Calculated properties

TlPS2Se2 (C2) was studied in AFQMC, where its E_coh equals 3.027 eV per atom.
Pb3Sn2S2Se3 (R3m) was studied in SevenNet-0 (machine-learned potential), where its lowest optical phonon frequency at Γ (imaginary shown as negative) equals -38.52 cm⁻¹.
Ca4La4IrRu (I4/mmm) (+1% isotropic strain within the (001) plane) was studied in r2SCAN, where its density of states within about 0.2 eV of the Fermi energy equals 0.769 states/eV per atom, its strain energy per atom equals 1.837 meV/atom and its average of the two in-plane principal stresses (tension taken as positive) equals 0.806 GPa.
NbPdAl (P6_3/mmc) was studied in HSE06, where its K_0 equals 172 GPa.